{"formula": "bare Cu(111) slab", "case": "surface Cu atom (bonded to 9 Cu, and to Ge of the adsorbate; level with the adsorbate-free surface's top heavy atom; one of 3 alike) beside reacted GeH2 (split into Ge (on Cu) and 2 × H (on Cu)), coverage 1.14 per nm²", "xc": "r2SCAN on r2SCAN+rVV10 geometries", "remark": "other products may be lower", "ground-state Bader charge of Cu [e]": -0.10, "Bader charge of Cu with the core hole (hole charge included) [e]": 0.39}